First-principles data

With GGA-PBEsol, we obtain for 1L-NbOBr2 in the NbOI2-type phase (under +2% biaxial strain, relaxed from a polar initial structure) (remark: not checked against measurements) a 2D stress along the metal-oxygen chain axis (positive if tensile) of 1.90 N/m and a 2D stress along the halogen-bridged axis (positive if tensile) of 1.38 N/m.